Calculated properties

crystal  symmetry  theory  result
Ni2CuNaF8  Cmmm, orthorhombic  r2SCAN+U shifted to the HSE06 gap  n_∞ 1.93; electronic dielectric constant 3.71; refractive index at a wavelength of 589 nm 2.64; birefringence in the long-wavelength limit 0.192; Δn(589 nm) 0.767; photon energy at which the direct absorption coefficient reaches 1 μm⁻¹ 1.88 eV
C17H18BrO2P  P-1, triclinic  r2SCAN+rVV10 shifted to the HSE06 gap  n_∞ 1.77; electronic dielectric constant 3.14; refractive index at a wavelength of 589 nm 1.81; birefringence in the long-wavelength limit 0.132; Δn(589 nm) 0.149; ν_d 27